According to PBE, In2GaSbAs2 in P3m1 (-0.8% uniaxial strain along [0001]) has a D(E) averaged from about 0.2 eV below to about 0.2 eV above EF of 0.068 states/eV per atom.
At the r2SCAN level, niobium zirconium carbide (NbZrC2) in P4/nmm, No. 129 (remark: doubtful) shows a D(E) averaged from about 0.2 eV below to about 0.2 eV above EF of 0.313 states/eV per atom.